Simulation summary

Formula; Symmetry; Method; Magnetic moment per atom [μB/atom]
CaRhAs (calcium rhodium arsenide); Pnma, #62; DFT-r2SCAN; 0.0
CoRh2Se4 (cobalt rhodium selenide); Fd-3m, #227; r2SCAN+rVV10; 0.0